{"compound": "scandium dioxide (ScO₂)", "space_group": "C2/m", "method": "derived from HSE06 under pressure (with r2SCAN+rVV10's cells and pressures)", "magnitude of the derivative of the HSE06 energy gap with respect to ln V [eV]": 2.29}
{"compound": "Li2O", "space_group": "Fm-3m", "method": "derived from HSE06 under pressure (with r2SCAN+rVV10's cells and pressures)", "magnitude of the derivative of the HSE06 energy gap with respect to ln V [eV]": 2.37}